HSE06 gives the Be–F complex (Be_Ga–Fᵢ) in gallium nitride (ground-state configuration in each charge state) (remark: a charge isn't stable at this strain; not checked against measurements) a formation energy at +2% (001) biaxial strain relative to the unstrained crystal, charge state -1, Fermi level at the valence band maximum of 78 meV. HSE06 predicts that the N–Zr complex (NO–ZrLa) in hexagonal lanthanum oxide (P3̄m1) (ground-state configuration in each charge state) (remark: it may have changed its form; not checked against measurements) has a formation energy at +2% (001) biaxial strain relative to the unstrained crystal, charge state -2, Fermi level at the valence band maximum of -326 meV.